First-principles data

Crystal; System; Method; Remark; Result
SiHI2–H bond-breaking step SiH2I2* → SiHI2* + H* on Si-terminated NiSi2(111) with 1.7 PF3 nm⁻² preadsorbed; 1.15 nm² surface supercell; harmonic transition-state theory on optB88-vdW//rev-vdW-DF2; "the same calculation in rev-vdW-DF2 missed its lab check on clean surfaces' barriers; any barrier to entering the layer is left out"; log10 of the probability of reaction per impinging gas molecule at 300 °C, provided the layer does not block it -3.2
zinc blende ZnS; silver-vacancy pair (AgZn–VZn), energetically preferred configuration in each charge state; HSE06; "the pair may not be bound; an unsure charge correction; not checked against measurements"; "pressure coefficient of the (-2/-3) transition level relative to the valence band maximum 11 meV/GPa; pressure coefficient of the depth of the (-2/-3) charge transition level below the conduction band edge 52 meV/GPa"
SiO2 film on (11-20)-oriented 4H-SiC; "C atom (bonded to 3 Si at 1.77 to 1.78 Å; 2.1 Å from the defect's centre; 5.5 Å into the 4H-SiC from the interface) at a Si vacancy (charge -3; spin moment 1 μB; 3.8 Å into the 4H-SiC from the interface) in a stack"; PBEsol ΔSCF on HSE06 geometries; "atoms' shifts narrowly missed their lab check; one small model of the interface; the mean of any spin-split line"; ΔE_B(C 1s) relative to the same atom in the defect-free system -2.85 eV
bare W(110) surface; Ga atom (bonded to 3 C, and to 3 W of the surface) of intact adsorbed GaEt3, θ = 0.88 nm⁻²; RPBE ΔSCF on r2SCAN+rVV10 geometries; "its lab check passed, but had no case like this; its calibration, in a metal, may not carry over; at best metastable, as a reacted form is lower"; Ga 2p3/2 core-level binding energy relative to E_F (calibrated against one experimental peak) 1115.96 eV